Crystal  Space group  Case  Functional  Remark  Result  measured
MnSnGe (100) surface  #129  8.6 Å film  WC  not the ground state  electronic density of states near the Fermi level (within about 0.2 eV) 0.681 states/eV per atom; spin polarisation of the electronic states near the Fermi level -11.04 %; largest atomic spin magnetic moment 2.903 Bohr magnetons  -
MoSeTe  P-3m1  -  DFT-LDA  -  formation energy -0.50 eV atom⁻¹  -
NaGdO2  #141  neutral vacancy on the gadolinium sublattice, 32-atom cell  DFT (PBE)  -  mean outward NN displacement Δr around the defect 0.243 Å; largest displacement of a host atom 0.362 Å  -
GaAlNP (11-20) surface  #156  7.1 Å film  DFT-LDA  doubtful: it includes the strain energy of another functional's geometry  E_surf 0.61 J/m2  -
Hf2SnSiO8  #119  -  DFT (PBEsol)  -  static dielectric constant ε_0 38.2  -
Si2CGe  P3m1  under +2% of biaxial strain in the (0001) plane (on the ordered crystal's own axes)  DFT (PBEsol)  -  electronic density of states near the Fermi level (within about 0.4 eV) 0.138 states/eV per atom  -
Zr2CN  #123  oxygen at the nitrogen position, 1 in 8  DFT (PBEsol)  -  unit-cell parameter a 3.263 Å; c 4.605 Å; average nearest-neighbor distance at the 6-coordinate dopant site 2.369 Å; change in average atomic volume 0.053 %  -
thallium arsenic selenide  #160  iodine at the selenium position, 1 in 12  SCAN  -  cell spin magnetic moment 1 Bohr magnetons; largest atomic spin magnetic moment 0.174 Bohr magnetons  -
WTiSe2Te2  #187  neutral fluorine in an interstitial position, 24-atom cell, from the pure elements  PET-MAD-S 1.6 (machine-learned potential)  doubtful: it includes the strain energy of another functional's geometry  formation energy E_f -1.37 eV  -
beta-Ge3N4  P63/m  (0001) surface, 7.8 Å film  DFT (PBE)  -  mean nearest-neighbor separation 1.811 Å; extent of the slab's atomic coordinates along the surface normal 6.897 Å; minimum atomic pair distance r_min 1.738 Å  -
Ge3Si3N8  #146  neutral silicon-on-germanium antisite, 28-atom cell  HSE06@PBE  -  calculated widest DOS gap near the Fermi level E_F 4.612 eV; calculated E_LUMO − E_HOMO 4.612 eV  -
GeSnO4 (010) surface  #65  9.8 Å film  PBE+D3(BJ)  -  calculated E_g 0.88 eV  -
TiTaSi4  F222  Zr substituting for Ti, 1 in 6  DFT (r2SCAN)  -  unit-cell parameter a 4.820 Å; lattice parameter b 8.333 Å; c 8.605 Å; average nearest-neighbor distance at the 14-coordinate dopant site 2.885 Å; change in average atomic volume 1.416 %  -
CuIn2O4  #141  neutral lithium in an interstitial position, 28-atom cell  hybrid DFT (HSE06)  -  cell spin magnetic moment 3 Bohr magnetons; largest atomic spin magnetic moment 0.735 Bohr magnetons  -
sinoite (disilicon dinitride oxide)  -  -  DFT (PBEsol)  -  calculated direct gap E_g,dir 4.849 eV  -
Zn2SSe (010) surface  #26  13.4 Å film  PBE0@PBE  -  conduction band minimum below the vacuum level 3.20 eV  -
brucite MgH2O2  P-3m1  sheet, 2 layers  optB86b-vdW  -  conduction band minimum below the vacuum level 1.60 eV  -
InGaSbAs (11-20) surface  #160  8.8 Å film  PBE+D3(BJ)  -  conduction band minimum below the vacuum level 3.91 eV  -
BaSr3F4I4  -  two-dimensional structure  DFT (r2SCAN)  doubtful  conduction band minimum below the vacuum level 2.09 eV  -
BaSrHf6O12  #160  -  DFT (PBEsol)  -  calculated E_g 0.00 eV  -
SnSi4C3Ge2  #8  neutral vacancy on the silicon sublattice (site 3 of 4), 30-atom cell, from the pure elements  r2SCAN+D3(BJ)  doubtful: it includes the strain energy of another functional's geometry  formation energy E_f 4.69 eV  -
GeSiO4 (100) surface  #31  4.1 Å film  DFT-LDA  -  conduction band minimum below the vacuum level 7.01 eV  -
ZrO2  Pca21  -  DFT (r2SCAN)  doubtful: it includes the strain energy of another functional's geometry  formation energy -3.78 eV atom⁻¹  ZrO2 (phase not stated): formation enthalpy = -1080 kJ/mol (298 K)
IrCoCdSi  P4mm  -  PET-OMat-S (machine-learned potential)  -  bulk modulus 165 GPa  -
trichromium silicide  #223  neutral vacancy on the silicon sublattice, 32-atom cell, Si-rich  PET-MAD-S 1.6 (machine-learned potential)  -  formation energy E_f 4.34 eV  -
HfZrO4  Pc  (010) surface, 15.7 Å film  rev-vdW-DF2  doubtful: it includes the strain energy of another functional's geometry  E_surf 1.61 J/m2  -
TaNbAsP  Imm2  (010) surface, 6.8 Å film  DFT-LDA  doubtful  electronic density of states near the Fermi level (within about 0.2 eV) 0.472 states/eV per atom  -
IrPtGe2 (100) surface  #31  5.5 Å film  PBEsol+SOC  -  WF 4.71 eV  -
W2CuAl5  P4/mmm  -  DFT (PBE)  -  electronic density of states near the Fermi level (within about 0.4 eV) 0.153 states/eV per atom  -
NbWS4  #8  two-dimensional structure, 2 layers  r2SCAN+rVV10  -  electronic density of states near the Fermi level (within about 0.2 eV) 0.437 states/eV per atom  -
ZrTi2N3  P-3m1  neutral N interstitial, 24-atom cell, from the pure elements  SevenNet-0 (machine-learned potential)  -  formation energy E_f 2.54 eV  -
Zr2TiN3 (10-10) surface  #164  5.5 Å film  DFT (PBE)  -  electronic density of states near the Fermi level (within about 0.2 eV) 0.573 states/eV per atom  -